First-principles data

* Ca2Co2CuO5 [Amm2]: optPBE-vdW density of electronic states g(E) within roughly 0.2 eV on either side of the Fermi level 0.695 states/eV per atom, spin polarization P close to the Fermi level -55.19 %, maximum site-projected spin moment 1.617 μ_B
* Zr2Co2Cu [C2/c]: HISS density of electronic states g(E) within roughly 0.2 eV on either side of the Fermi level 0.353 states/eV per atom
* Lu5Se4S [I4/mmm]: OFR2 density of electronic states g(E) within roughly 0.2 eV on either side of the Fermi level 0.373 states/eV per atom
* RuRhCo [Pmm2]: LDA (VWN) density of electronic states g(E) within roughly 0.2 eV on either side of the Fermi level 1.468 states/eV per atom, spin polarization P close to the Fermi level -7.54 %, maximum site-projected spin moment 1.466 μ_B
* CaCuBi [P4/nmm]: DFT (PBEsol) density of electronic states g(E) within roughly 0.2 eV on either side of the Fermi level 0.153 states/eV per atom, Voigt–Reuss–Hill shear modulus 23.98 GPa, Young's modulus E in the Hill approximation 62.04 GPa, elastic stiffness coefficient c11 91.19 GPa, elastic stiffness coefficient c12 21.04 GPa, elastic stiffness coefficient c13 36.08 GPa
* Ru3NiAl4 [Cmmm], [001] axis strained uniaxially by +1.6%: r2SCAN meta-GGA density of electronic states g(E) within roughly 0.2 eV on either side of the Fermi level 0.478 states/eV per atom, E_strain 2.582 meV per atom, uniaxial tensile stress (negative in compression) 3.977 GPa
* Hf2ZrSe4Te2 [Cm]: DFT-LDA density of electronic states g(E) within roughly 0.2 eV on either side of the Fermi level 0.174 states/eV per atom
* UGeSe [I4/mmm], uniaxial [001] strain of +1.5%, laterally clamped: mBEEF density of electronic states g(E) within roughly 0.2 eV on either side of the Fermi level 1.609 states/eV per atom, spin polarization P close to the Fermi level 87.10 %, maximum site-projected spin moment 2.158 μ_B [experiment: unstrained UGeSe (UGeTe type, I4/mmm): ordered moment 0.3 μB (for U)]
* YPt2B2C [I4/mmm], +1% uniaxial strain along [001]: DFT (PBEsol) density of electronic states g(E) within roughly 0.2 eV on either side of the Fermi level 0.365 states/eV per atom, E_strain 1.252 meV per atom, uniaxial tensile stress (negative in compression) 3.173 GPa
* CoHfF6 [R-3]: PBEsol+SOC density of electronic states g(E) within roughly 0.2 eV on either side of the Fermi level 0.922 states/eV per atom, maximum site-projected spin moment 2.697 μ_B, magnitude of the largest atomic orbital magnetic moment 0.324 μ_B
* TiVCr2N4 [Pmmm], pressure: 4 GPa: DFT (PBEsol) (remark: doubtful) density of electronic states g(E) within roughly 0.2 eV on either side of the Fermi level 0.496 states/eV per atom, spin polarization P close to the Fermi level -11.18 %, maximum site-projected spin moment 2.190 μ_B
* Ge2Ga2S5 [P-3m1]: MS2 density of electronic states g(E) within roughly 0.2 eV on either side of the Fermi level 0.092 states/eV per atom
* Mn3Pt [Pm-3n]: HSE06 hybrid DFT (remark: not the ground state) density of electronic states g(E) within roughly 0.2 eV on either side of the Fermi level 0.380 states/eV per atom, spin polarization P close to the Fermi level -38.30 %, Voigt–Reuss–Hill shear modulus 30.62 GPa, Young's modulus E in the Hill approximation 83.51 GPa, elastic stiffness coefficient c11 208.5 GPa, elastic stiffness coefficient c12 49.03 GPa
* Mn4ZnGaN2 [P-6m2]: DFT-LDA density of electronic states g(E) within roughly 0.2 eV on either side of the Fermi level 0.742 states/eV per atom, spin polarization P close to the Fermi level -12.48 %, maximum site-projected spin moment 2.688 μ_B
* Ni4In [Imma]: r2SCAN+rVV10 density of electronic states g(E) within roughly 0.2 eV on either side of the Fermi level 0.760 states/eV per atom, spin polarization P close to the Fermi level -42.82 %, maximum site-projected spin moment 0.510 μ_B
* Au6AgAl2 [Fmmm]: DFT (PBEsol) density of electronic states g(E) within roughly 0.2 eV on either side of the Fermi level 0.259 states/eV per atom